Calculated properties

Q: What does r²SCAN give for the N self-interstitial paired with H at an interstitial site (N_i–H_i) in gallium nitride (charge 0, C1 symmetry, atom: the defect's H, with 1 N as neighbours)?
A: The highest single-atom vibrational wavenumber with all other atoms frozen is 3166 1/cm, the middle principal Einstein frequency of the atom with the rest of the lattice held fixed is 1405 1/cm and the Einstein wavenumber along the softest principal axis (all other atoms fixed) is 1100 1/cm.

Task: estimate the LAK on r2SCAN geometries result for an In atom (bonded to 4 O; to 5 O without the defect; 3.24 Å from the defect) at interstitial H (charge -1; as a hydroxyl; nearest metals Zn at 2.7 Å, In at 2.7 Å, Ga at 3.0 Å, Ga at 3.1 Å and In at 3.2 Å) in InGaZnO4 in a low-density amorphous state at 5.24 g/cm³ (remark: such values missed their lab check, which had only other elements; a learned potential made the glass; metals trap two of the electrons, and in HSE06 such forms are almost never as stable as charge +1; includes a lasting rearrangement of the glass).
Answer: ¹¹⁵In quadrupolar coupling constant C_Q -167 MHz

Q: What does HSE06 + transition-state theory with r2SCAN prefactors give for oxygen vacancy in amorphous indium–gallium–zinc oxide (In:Ga:Zn atomic ratio 4:1:1) (174-atom model no. 1) (remark: a learned potential made the glass; not checked against measurements; the highest saddle's energy is only estimated)?
A: The base-10 logarithm of the defect diffusivity in cm²/s at 100 °C in the +2 charge state is -20.4, the base-10 logarithm of the defect diffusivity in cm²/s at 200 °C in the +2 charge state is -16.3, the base-10 logarithm of the defect diffusivity in cm²/s at 300 °C in the +2 charge state is -13.6 and the base-10 logarithm of the defect diffusivity in cm²/s at 400 °C in the +2 charge state is -11.6.

Task: estimate the HISS result for Fe at an interstitial site (Fe_i) in alpha-quartz silica in P3221, trigonal (net spin moment: 4 μB for charge 0, 3 μB for charge -1) (remark: this method missed its lab check).
Answer: (0/−) charge transition level above the VBM 7.47 eV and (0/−) charge transition level below the CBM 1.50 eV

Q: What does CCSD(T)//ωB97M-V give for the gas-phase reaction BMe2Et → BHMe2 + C2H4 (remark: the same calculation in ωB97M-V missed its lab check)?
A: The HTS − H_reactants at 298 K, single step is 147.4 kJ/mol.

Task: estimate the RPBE//rev-vdW-DF2 result for the reaction CHCC* → CH* + C2* on Si-terminated tetragonal MoSi2(112) (remark: not checked against measurements; the surface itself rearranges).
Answer: reaction energy with each species adsorbed separately 0.96 eV

Task: estimate the PBE0-D3(BJ)//ωB97X-D3(BJ) result for gaseous Rh(OAc)2⁺ (singlet, cation of: bis(acetato)rhodium) (remark: a ground state's spin is unsure).
Answer: ΔE(singlet → triplet) excluding zero-point energy -0.11 eV

Q: What does HSE06 on r2SCAN geometries give for an In atom (bonded to 5 O; 3.13 Å from the defect) at interstitial H (charge +1; as a hydroxyl; nearest metals In at 2.7 Å, In at 2.8 Å, In at 3.1 Å, In at 3.2 Å and In at 3.2 Å) in amorphous In2O3 (remark: such values missed their lab check, which had only other elements; a learned potential made the glass; includes a lasting rearrangement of the glass; the sign means little, as η is near 1)?
A: The ¹¹⁵In quadrupolar coupling constant C_Q is 137 MHz.

Task: estimate the transition-state theory on HSE06-D3(BJ)//r2SCAN+rVV10 with a ωB97M-V cluster correction result for the reaction SiF4(g) → SiF3* + F* (dissociative adsorption) at the two atoms of one dimer (bare Si and bare Si) on (001)-oriented Si with an otherwise Cl-saturated 2×1 surface reconstruction (lateral cell size 2.36 nm²) (remark: r2SCAN+rVV10 missed its lab check on barriers).
Answer: log10(k/s⁻¹) from the adsorbed state at 800 °C 9.3 and log10(k/s⁻¹) from the adsorbed state at 1000 °C 9.6

Task: estimate the RPBE//rev-vdW-DF2 result for the reaction Ru(tmm)(CO)3(g) + 3 H2(g) → Ru(s) + C2H4(g) + 3 CO(g) + 2 CH4(g) (tmm: trimethylenemethane) (remark: this method missed its lab check, putting depositions too far uphill).
Answer: ΔE_elec of reaction -0.22 eV, reaction free energy at 200 °C with each gas at 1 bar -1.66 eV, reaction free energy at 300 °C with each gas at 1 bar -2.01 eV and reaction free energy at 400 °C with each gas at 1 bar -2.35 eV

Q: What does B2GP-PLYP-D3(BJ)//ωB97X-D3(BJ) give for the gas-phase dissociative ionization e⁻ + Ta(NEt)Cl3 → TaCl3 + NEt⁺ (rearranged) + 2 e⁻ (remark: not checked against measurements; a ground state's spin is unsure)?
A: The thermochemical threshold Eth(0 K) is 13.39 eV.

Task: estimate the GGA-PBEsol result for (Sc, F) co-substituted perovskite SrTiO3 (1 Sc on Ti sites and 1 F on O sites per 8 formula units) (stress-free monoclinic Cm phase, most stable ordering found, pseudocubic frame with a ≤ b ≤ c) (remark: the same calculation in PBEsol on the r2SCAN+rVV10 structure missed its lab check).
Answer: a-axis high-frequency permittivity ε∞ 5.82, ε^∞_bb 5.82 and electronic (ion-clamped) permittivity along c 5.44